First-principles data

Formula; Symmetry; Case; Theory; Remark; Result; observed
Cd7MgTe8; I-42m; In_{Cd} (site 3 of 3), 1 in 14; PET-OMat-S (machine-learned potential); -; substitutional energy 0.52 eV; -
Sn2FeSr2BaO9; P-3m1; -; r2SCAN+rVV10; -; "density of states within about 0.4 eV of the Fermi energy 0.092 states/eV per atom; degree of spin polarisation around EF 97.93 %; maximum site-projected spin moment 3.435 Bohr magnetons"; -
SnPb2S3(100) slab; Immm; 4.1 Å film; DFT (r2SCAN); -; VBM depth below vacuum 4.97 eV; -
Ga3Ta5; -; (100)-cut slab, about 10 Å thick; DFT (r2SCAN); -; density of states within about 0.2 eV of the Fermi energy 0.740 states/eV per atom; -
Co3IrAl2Ga2; Pmmm; -; DFT-PBEsol; -; incompressibility 208 GPa; -
LaLuO2; R-3m; -; DFT-PBEsol; -; density of states within about 0.4 eV of the Fermi energy 0.294 states/eV per atom; -
ZrSb; Cmcm; neutral H_{i}, 36-atom cell; DFT (r2SCAN); -; largest displacement of a host atom 0.047 Å; -
Nb3Ta5C2N2; P3m1; neutral V_{Ta} (site 3 of 5), 48-atom cell, from the pure elements; SevenNet-0 (machine-learned potential); -; formation enthalpy 2.07 eV; -
TaLaSi3; P63/mmc; -; DFT-PBEsol; without LO-TO splitting; highest-frequency Γ mode without LO–TO splitting 479 cm⁻¹; -
TaLa2KO6; C2/m; Cl_{O} (site 1 of 4), 1 in 24; DFT (r2SCAN); -; "total magnetic moment per cell 1 Bohr magnetons; maximum site-projected spin moment 0.058 Bohr magnetons"; -
Co8Ti(110) slab; I4/mmm; 10.5 Å film; MEAM (force field); -; surface energy σ 2.24 J m-2; -
AuSnBi; R3; -; DFT (r2SCAN); -; "D_calc 10.74 g/cm3; mean distance to the closest neighbouring atom 2.810 Å; lattice parameter a 6.902 Å; unit-cell edge length c 17.70 Å; average distance from Bi to its 4 nearest neighbors 2.942 Å"; -
SnMnTl2Br6; R-3; -; PET-OMat-S (machine-learned potential); -; incompressibility 21 GPa; -
Ni3Ta2; P4/nmm; -; r2SCAN+rVV10; -; V/N 13.3 Å³/atom; -
RuYO4(001) slab; P21/c; 3.6 Å film; PBEsol+DMFT; -; "largest paramagnetic-state d-shell local moment at long times 0.811 Bohr magnetons; largest equal-time local magnetic moment of any d shell 1.616 Bohr magnetons"; -
yttrium hexaboride (YB6); Pm-3m; Pd_{Y}, 1 in 4; optB88-vdW; -; density of states within about 0.4 eV of the Fermi energy 0.098 states/eV per atom; -
Ga3Mo; P42/mnm; Li_{Ga} (3-fold site), 1 in 24; hybrid DFT (HSE06); -; substitutional energy 1.48 eV; -
Zn7S3TeSe3; Cm; -; MACE-MPA-0 (machine-learned potential); -; "G_VRH 26.33 GPa; Young's modulus (Voigt–Reuss–Hill average) 68.29 GPa; maximum phonon frequency at Γ (simulation cell) 296.0 cm⁻¹; alloy formation enthalpy from the Imm2 parent compounds Zn7S3Te4 and Zn7S3Se4 6.871 meV/atom; ν_VRH 0.297; vL (polycrystal) 4.378 km/s"; -
Ag6Cu3AlIn2; C2/m; -; MACE-MPA-0 (machine-learned potential); -; incompressibility 84 GPa; -
Co2HfSc; P4/mmm; -; PET-OMat-S (machine-learned potential); -; "G_VRH 59.90 GPa; Young's modulus (Voigt–Reuss–Hill average) 154.9 GPa; single-crystal elastic constant C11 209.9 GPa; single-crystal elastic constant C12 86.49 GPa; single-crystal elastic constant C13 82.32 GPa; single-crystal elastic constant C33 200.3 GPa"; -
Al3Ni2Ru3Ti2; C2/m; -; DFT (r2SCAN); -; density of states within about 0.2 eV of the Fermi energy 0.536 states/eV per atom; -
AlBaGe; P63/mmc; -; HISS; -; density of states within about 0.4 eV of the Fermi energy 0.396 states/eV per atom; -
Ca7Ba2Se3Te6; Cm; -; DFT (r2SCAN); -; V/N 32.8 Å³/atom; -
Sn4InCu2Au(10-10) slab; P-3m1; 11.3 Å film; DFT (LDA); -; computed bandgap 0.00 eV; -
bismuth pyrotitanate (Bi2Ti2O7); C2/m; -; vdW-DF3-opt2; -; computed bandgap 2.71 eV; Bi2Ti2O7 (Fd-3m): band gap 2.9 eV (powder)
Al5Cu7Ti; C2; Zn_{Al} (next to 6 Cu), 1 in 10; DFT (LDA); -; density of states within about 0.4 eV of the Fermi energy 0.391 states/eV per atom; -
Sn4Zn4Ca2SrBa; C2/m; -; PET-OMat-S (machine-learned potential); -; E_form -0.51 eV/atom; -
WSc6Sb2; P31m; Y_{Sc} (11-fold site), 1 in 18; DFT (r2SCAN); -; "lattice parameter a 7.627 Å; unit-cell edge length c 4.147 Å; doped-site bond distance d_avg, averaged over the 11 nearest neighbours 3.301 Å; per-atom volume change ΔV/V0 1.209 %"; -
SnCo3Ta2; -; (10-10)-cut slab, about 13 Å thick (on the ordered crystal's own axes), with Fe for the outermost Co; DFT-PBEsol; doubtful; "mean distance to the closest neighbouring atom 2.457 Å; distance between the outermost atomic planes 12.05 Å; substituent–host nearest-neighbor distance in the film 2.531 Å"; -
CsPdCl3; Ibam; -; hybrid DFT (HSE06); -; "computed largest energy gap near the Fermi level 3.179 eV; computed occupied-unoccupied gap 3.179 eV"; -
H4CdCN2OCl2; P-1; Se_{Cl} (2-fold site), 1 in 8; r2SCAN+D3(BJ); -; "computed largest energy gap near the Fermi level 3.010 eV; computed occupied-unoccupied gap 0.782 eV"; -
CsCl-type RhIn; Pm-3m; Mn substituting for Rh, 1 in 16; hybrid DFT (HSE06); -; density of states within about 0.4 eV of the Fermi energy 0.269 states/eV per atom; -